Computed values

- GaN(11$\bar{2}$0) surface without adsorbates, neutral Sb atom on N's site, cell cross-section 1.14 nm² parallel to the surface: rev-vdW-DF2//r²SCAN+rVV10 (remark: r2SCAN+rVV10 missed its lab check; includes a rearrangement of the surface) ΔE(5→2) for segregation between atomic layers (negative if favourable) -1.30 eV, segregation energy, E(atomic layer 3) − E(atomic layer 5) -0.48 eV